Within PBEsol, Mn$_2$CoFe$_3$ (space group P4/mmm, no. 123) (remark: doubtful; without LO-TO splitting) is found to have a highest phonon wavenumber at q = 0 (without LO–TO splitting) of 280 1/cm.
Within rev-vdW-DF2, AlZnIr$_2$ (space group P4/mmm, no. 123) is found to have an elastic constant C$_{13}$ of 165.2 GPa, an elastic constant C$_{33}$ of 329.2 GPa, an elastic constant C$_{44}$ of 128.6 GPa, a Poisson's ratio (Voigt–Reuss–Hill average) of 0.288, a polycrystalline longitudinal elastic wave velocity v$_l$ of 5.057 km s⁻¹ and a shear sound speed (polycrystalline) of 2.760 km s⁻¹.
Within r²SCAN+D3(BJ), Hf$_2$GeS$_4$Se$_2$ (space group Cm, no. 8) (-0.5% uniaxial strain along [010]) is found to have a mean transverse strain ε$_{trans}$ of 0.123 %.
Within HSE06, ZnAuZr$_2$ (space group Cmmm, no. 65) is found to have a computed E$_{gap}$ of 0.00 eV.
Sr$_2$H$_4$SeS$_3$ (space group Cm, no. 8) was studied in rVV10 (remark: doubtful), where its hole conductivity effective mass (directional harmonic mean) equals 0.818 m0.
Within PBEsol, FeCo (space group Amm2) (remark: doubtful) is found to have an E$_f$ of 0.06 eV atom⁻¹.
RhPdZnGe (space group P4mm) was studied in LDA, where its atomic volume equals 13.6 Å^3/atom.
Within PBEsol, AlGaMgO$_4$ (space group Imma, no. 74) (on the lattice of MgInAlO4) is found to have a computed E$_{gap}$ of 3.03 eV.